Simulation summary

| formula | space group | system | theory | result |
|---|---|---|---|---|
| orthorhombic W3GeSi5 | #42 | As-for-Si substitution (As_Si) (next to 1 Ge, 4 Si and 5 W), on 1 of 15 sublattice sites | HSE06 hybrid DFT | density of states within about 0.4 eV of the Fermi level 0.124 states/eV per atom |
| GeSi7 | C2/m | neutral Si interstitial, 48-atom cell | HSE06 hybrid DFT | calculated gap between filled and empty levels 0.000 eV |
| cubic Y6In2CO | #225 | neutral Y vacancy (V_Y), supercell size: 30 atoms, reference: pure elements | DFT (PBEsol) | formation energy 2.5 eV |
| tetragonal VPO5 (oxovanadium(V) phosphate) | #129 | - | r2SCAN+D3(BJ) | hole mass (harmonic mean over directions) 1.886 m_e |
| BaSiSe3 | C2/m | As substituting for Se (3-fold site), 8.33% As | r2SCAN meta-GGA | net spin moment of the cell 1 μB; largest spin moment on one atom 0.343 μB |
| ZrTiTe4 | P2/m | - | rVV10 | density of states within about 0.4 eV of the Fermi level 0.493 states/eV per atom |
| (11-20) rhombohedral Cd2HgZn2Se5 surface | #160 | 4.2 Å thick film | DFT (PBEsol) | calculated smallest direct gap 1.836 eV |
| PtCu6 | R-3 | - | r2SCAN meta-GGA | density 11.31 g/cm³; mean distance to the nearest neighbour 2.539 Å; lattice constant a 6.808 Å; lattice constant c 6.324 Å; mean distance from Cu to its 12 nearest neighbours 2.574 Å |